Calculated properties

a mean-field microkinetic model on optB88-vdW//rev-vdW-DF2 (worse than guessing on published processes) run on Ir-on-Ir(211) thermal ALD with the Ir(C₂H₄)₂(acac) half-cycle followed by the Si₂H₆ half-cycle, doses: 10 Pa for 2 s then 100 Pa for 10 s, with 5 s purges, acac: acetylacetonate (remark: this model missed its lab check; every site acts as a step edge in the model; the model has no sink for the precursor's carbon, so any that stays limits growth; no growth of Ir, with solid SiC favoured; that may be false, as this functional puts deposition too far uphill) finished: net number of Ir atoms deposited per unit area per cycle at 100 °C = 0.00 atoms/nm², net number of Ir atoms deposited per unit area per cycle at 200 °C = 0.00 atoms/nm², net number of Ir atoms deposited per unit area per cycle at 300 °C = 0.010 atoms/nm², net number of Ir atoms deposited per unit area per cycle at 400 °C = 0.064 atoms/nm²